First-principles data

amorphous AlF3, reaction Al* + 3 F* + H2(g) → Al vacancy + AlHF2(g) + HF(g) at a top Al atom (originally bonded to 5 F), in-plane supercell area: 1.39 nm2
functional: RPBE//r2SCAN+rVV10
remark: r2SCAN+rVV10 missed its lab check on which materials etch; one site of one small amorphous model
total reaction energy per atom removed: 3.86 eV

bulk crystalline MgF2 [P42/mnm], etch reaction MgF2(s) + 2 HBr(g) → MgBr2(g) + 2 HF(g)
functional: r2SCAN+rVV10
total reaction energy per atom removed: 3.77 eV

pristine amorphous Al2O3 surface, reaction Al* + 3 CH3COOH(g) → Al vacancy holding 3 H + Al(CH3COO)3(g) at a top Al atom (originally bonded to 3 O), in-plane supercell area: 1.11 nm2
functional: ωB97M-V//r2SCAN+rVV10
remark: r2SCAN+rVV10 missed its lab check on which materials etch; one patch of a glass that a learned potential made
total reaction energy per atom removed: -3.01 eV

bulk crystalline ZnO [P63mc], etch reaction ZnO(s) + 2 HCl(g) + 2 N2H4(g) → ZnCl2(N2H4)2(g) + H2O(g)
functional: HSE06-D3(BJ)//r2SCAN+rVV10
remark: only r2SCAN+rVV10 has a lab check's verdict; the last uptake includes an O atom's return to its site
total reaction energy per atom removed: -2.01 eV